First-principles data

Calculations on a Ti_Hf-N_i pair in monoclinic HfO2 (P21/c, monoclinic) (global-minimum configuration found for each charge state) with r2SCAN meta-GGA (remark: not checked against measurements) yield a relaxation volume (charge -1, Fermi level at the valence band top) of 4.9 Å³, a relaxation volume (charge -1, Fermi level at the conduction band bottom) of 4.0 Å³, a slope of the formation energy with tensile biaxial strain in the (001) plane (charge -1, Fermi level at the valence band top) of 76 meV/% and a slope of the formation energy with tensile strain under uniaxial stress along [100] (charge -1, Fermi level at the valence band top) of -57 meV/%.